Formula; Symmetry; System; Theory; Remark; NQCC of ¹¹⁵In [MHz]; net spin within the atom's Voronoi cell [electrons]
InGaZnO4 (IGZO); P2/m, #10; interstitial N atom, Ga and Zn ordered in rows, charge +1, spin 1, about Cs symmetry, nucleus: In with 5 O at 2.09 to 2.26 Å and 1 N at 2.26 Å, 2.26 Å from the atom with the most spin, mean of 2 alike; DD-PBE0 on HSE06 geometries; this charge is never the stable one; 179; 0.029